Within LAK with a full core hole on r2SCAN geometries, an O atom (of a hydroxyl; neighbours Zn at 1.94 Å (which has 4 O), In at 2.14 Å (6 O), Zn at 2.14 Å (5 O); H at 0.986 Å; 0.99 Å from the defect) at interstitial H (charge +1; as a hydroxyl; nearest metals In at 2.4 Å, Zn at 2.5 Å, Zn at 2.6 Å, In at 2.6 Å and Ga at 2.7 Å) in amorphous InGaZnO4 (remark: such values missed their lab check; a learned potential made the glass) is found to have a ΔE_onset (O K-edge XAS, relative to the same atom without the defect) of 2.62 eV and a shift in the center of gravity of the O K-edge absorption relative to the same atom without the defect of 1.12 eV.
Within LAK with a full core hole on r2SCAN geometries, an O atom (neighbours Ga at 1.89 Å (which has 4 O), In at 2.07 Å (4 O), In at 2.30 Å (6 O); 2.07 Å from the defect) at an O vacancy (charge +2; the missing O was bonded to 4 In; nearest metals In at 2.1 Å, In at 2.2 Å, In at 2.6 Å, In at 2.9 Å and In at 3.5 Å) in a-In–Ga–Zn–O with cation ratio In:Ga:Zn = 2:1:1 (remark: such values missed their lab check; a learned potential made the glass) is found to have a ΔE_onset (O K-edge XAS, relative to the same atom without the defect) of -0.64 eV and a shift in the center of gravity of the O K-edge absorption relative to the same atom without the defect of -0.42 eV.
An O atom (neighbours Ga at 1.84 Å (which has 4 O), In at 2.08 Å (5 O), In at 2.13 Å (5 O); 2.16 Å from the defect) at an O vacancy (charge +2; the missing O was bonded to 4 In; nearest metals In at 2.3 Å, In at 2.3 Å, In at 2.5 Å, In at 3.0 Å and In at 3.2 Å) in amorphous ternary oxide containing indium and gallium in a mole ratio of 3 to 1 was studied in r2SCAN with a full core hole (remark: such values missed their lab check; a learned potential made the glass; includes a lasting rearrangement of the glass), where its ΔE_onset (O K-edge XAS, relative to the same atom without the defect) equals -0.17 eV and its shift in the center of gravity of the O K-edge absorption relative to the same atom without the defect equals -0.39 eV.
Within r2SCAN with half a core hole, an O atom (neighbours Ga at 1.91 Å (which has 4 O), In at 2.16 Å (5 O), In at 2.18 Å (6 O), In at 2.33 Å (6 O); 2.5 Å from the defect) at an O vacancy (charge 0; the missing O was bonded to 3 In and 1 Ga; nearest metals In at 2.1 Å, In at 2.1 Å, Ga at 2.2 Å, In at 2.4 Å and In at 2.6 Å) in a-In–Ga–Zn–O with cation ratio In:Ga:Zn = 3:1:1 (remark: such values missed their lab check; a learned potential made the glass; it may ionize in a larger cell) is found to have a ΔE_onset (O K-edge XAS, relative to the same atom without the defect) of -0.82 eV and a shift in the center of gravity of the O K-edge absorption relative to the same atom without the defect of -0.22 eV.
An O atom (of a hydroxyl; neighbours In at 2.12 Å (which has 6 O), In at 2.12 Å (5 O), In at 2.38 Å (6 O); H at 0.978 Å; 0.98 Å from the defect) at interstitial H (charge +1; as a hydroxyl; nearest metals In at 2.3 Å, In at 2.6 Å, Zn at 2.6 Å, In at 2.6 Å and In at 2.8 Å) in a-In–Ga–Zn–O with cation ratio In:Ga:Zn = 4:1:1 was studied in r2SCAN with a full core hole (remark: such values missed their lab check; a learned potential made the glass), where its ΔE_onset (O K-edge XAS, relative to the same atom without the defect) equals 2.31 eV and its shift in the center of gravity of the O K-edge absorption relative to the same atom without the defect equals 1.10 eV.
Within LAK with a full core hole on r2SCAN geometries, an O atom (neighbours Zn at 2.02 Å (which has 4 O), Zn at 2.04 Å (4 O), Zn at 2.05 Å (4 O), In at 2.20 Å (5 O); 2.07 Å from the defect) at an O vacancy (charge +2; the missing O was bonded to 1 In and 3 Zn; nearest metals Zn at 1.9 Å, In at 2.6 Å, Zn at 2.7 Å, Zn at 2.7 Å and Zn at 3.1 Å) in amorphous ternary oxide containing indium and zinc in a mole ratio of 1 to 3 (remark: such values missed their lab check; a learned potential made the glass) is found to have a ΔE_onset (O K-edge XAS, relative to the same atom without the defect) of 0.44 eV and a shift in the center of gravity of the O K-edge absorption relative to the same atom without the defect of -0.38 eV.
The O atom (of those within 4 Å) whose 1s level changes most at an O vacancy (charge 0) in amorphous ternary oxide containing indium and zinc in a mole ratio of 1 to 1 was studied in LAK with a full core hole on r2SCAN geometries (remark: such values missed their lab check; a learned potential made the glass; some sites may ionize in a larger cell; some sites aren't minima in HSE06; some sites include a lasting rearrangement of the glass), where its shift in the O K-edge absorption threshold from that of the same atom with no defect, average of 15 sites equals -0.26 eV, its O K-edge absorption onset shift relative to the same atom without the defect, minimum over 15 sites equals -0.74 eV, its maximum signed shift among 15 sites of the O K-edge NEXAFS onset from that of the same atom in the defect-free cell equals 0.33 eV, its O K-edge NEXAFS onset shift scatter (1σ, N = 15 sites) equals 0.29 eV, its mean shift of the O K-edge absorption onset for the 5 sites coordinated by 2 In and 2 Zn, relative to the same atom in the defect-free structure equals -0.38 eV and its mean shift of the O K-edge absorption onset for the 5 sites coordinated by 1 In and 3 Zn, relative to the same atom in the defect-free structure equals 0.01 eV.